First-principles data

Ba3CaO4 (space group Amm2)
functional: HSE
computed smallest direct band-gap energy E$_{g}$,dir: 3.75 eV